Calculated properties

## Cd5 Se2 Te5 Zn2 (space group #160), +0.8% uniaxial strain along [0001]
Stillinger-Weber (force field) results
average volume per atom: 31 Å^3/atom

## Ba1 Cu3 O4 (space group #65), -2.25% uniaxial strain along [100], other dimensions held
HSE06 results
remark: doubtful
magnetic moment: 0.1 μ_B/atom

## Al1 As2 Ga1 In2 Sb2 (space group #8), -0.8% uniaxial strain along [001]
PET-OMat-S+D3(BJ) (machine-learned potential) results
average volume per atom: 28 Å^3/atom

## ordered Sn<sub>0.5</sub>Si<sub>0.5</sub>O<sub>2</sub> (space group #216)
QSGW results
calculated direct gap E<sub>g</sub>,dir: 8.217 eV

## V2AlC MAX phase (space group P63/mmc), +1.5% biaxial strain in the (10-10) plane
PBEsol results
average volume per atom: 12 Å^3/atom

## Ca2Al3Ga5 (space group P2)
PET-OMAD-S (machine-learned potential) results
remark: without LO-TO splitting
highest optical phonon frequency at Γ: 372 cm⁻¹

## Cd2 Si1 Te4 (space group #121)
AM05 results
frequency of the lowest Γ-point optical mode (negative values denote imaginary frequencies): 41.61 cm⁻¹

## Al4SnSe8 (space group R3m)
PBEsol results
formation energy per atom: -0.7 eV per atom

## Ag1 Bi1 Ca2 Se4 (space group #10)
PBEsol results
orientationally averaged effective hole mass (harmonic average): 0.369 m_e
shear modulus (VRH average): 25.77 GPa
VRH Young's modulus: 67.37 GPa
Poisson's ratio (Voigt–Reuss–Hill average): 0.307
speed of sound (longitudinal, polycrystalline): 3.948 km s⁻¹

## C<sub>12</sub>H<sub>24</sub>P<sub>2</sub>Te<sub>2</sub> (space group #2)
PET-OMAD-S+D3(BJ) (machine-learned potential) results
remark: doubtful: the cells may differ in a second way, such as a distortion that only some of them made, so their differences needn't come from the stated change
average volume per atom: 9 Å^3/atom

## Pt6TeSe7 (space group Cm)
r²SCAN results
density of states within about 0.4 eV of the Fermi energy: 0.320 states/eV per atom

## ScB2YN4 (space group Pmm2)
HSE06 results
calculated band-gap energy: 1.3 eV

## Al2 Ga1 N4 Y1 (space group #12)
TASK results
calculated band-gap energy: 2.9 eV

## K2MnCl4Br2 (space group I4/mmm), -1.2% uniaxial strain along [001]
HSE06 results
highest spin magnetic moment among all atomic sites: 3.127 μ_B

## wurtzite ZnO (space group P63mc), +2.4% biaxial strain in the (10-10) plane
HSE06 results
c: 5.362 angstrom
density: 5.491 g cm⁻³
mean nearest-neighbour (NN) spacing: 1.994 angstrom
shortest O nearest-neighbour distance: 1.994 angstrom
first-shell O bond distance (max.): 2.010 angstrom
(10-10) out-of-plane strain: -2.496 %
experimental value: unstrained ZnO (P63mc): a = 3.249, c = 5.206 Å; unstrained ZnO (wurtzite, P63mc): density = 5.67 g/cm³ (300 K)

## Sc5Bi4Te (space group I4/mmm), on the lattice of Sc5Bi4Se
PBEsol results
density of states within about 0.2 eV of the Fermi energy: 0.307 states/eV per atom

## Co4 Cu1 Sc5 (space group #123)
AM05 results
density of states within about 0.2 eV of the Fermi energy: 0.513 states/eV per atom

## TiNbSi2As2 (space group P4mm)
rev-vdW-DF2 results
remark: doubtful: it includes the strain energy of another functional's geometry
formation energy per atom: -0.6 eV per atom

## ScBr2I (space group C2/m), +1.2% biaxial strain in the (001) plane
RS-DDH results
calculated band-gap energy: 4.3 eV

## Ge1 Pb1 Pd5 (space group #123)
PBEsol+SOC results
density of states within about 0.2 eV of the Fermi energy: 0.143 states/eV per atom

## In3BN2As2 (space group Pmm2)
r²SCAN results
formation energy per atom: 0.2 eV per atom

## Bi1 Ga1 Ni2 O6 (space group #146)
MACE-MPA-0 (machine-learned potential) results
frequency of the lowest Γ-point optical mode (negative values denote imaginary frequencies): 145.3 cm⁻¹

## Fe1 Pd9 Zn2 (space group #123)
MS-B86bl results
remark: doubtful: it includes the strain energy of another functional's geometry
formation energy per atom: -0.3 eV per atom

## F6 Ge1 Sr1 (space group #225)
SevenNet-0 (machine-learned potential) results
remark: without LO-TO splitting
highest optical phonon frequency at Γ: 623 cm⁻¹

## Co2 Ga4 Sc1 (space group #166)
HSE12s results
density of states within about 0.2 eV of the Fermi energy: 0.396 states/eV per atom

## Ag2 Al1 In1 S2 Te2 (space group #5)
PBEsol results
effective mass of electrons: 0.10 m_e

## Al1 Fe6 Ge1 (space group #123)
PET-OMat-S (machine-learned potential) results
frequency of the lowest Γ-point optical mode (negative values denote imaginary frequencies): 150.2 cm⁻¹

## As4 Be1 Pb2 Zn1 (space group #40)
PET-MAD-S 1.6 (machine-learned potential) results
incompressibility: 56 GPa

## Rb2 S4 Sn2 Sr1 (space group #12), +1% biaxial strain in the (001) plane
GW (G₀W₀@HSE06) results
calculated band-gap energy: 2.0 eV

## HfSTe (space group R-3m)
rev-vdW-DF2 results
formation energy per atom: -1.3 eV per atom

## LiZn2ScO4 (space group I-4)
AM05 results
calculated band-gap energy: 3.0 eV

## CH2ClI (space group Pna21)
PBE0 results
calculated direct gap E<sub>g</sub>,dir: 5.386 eV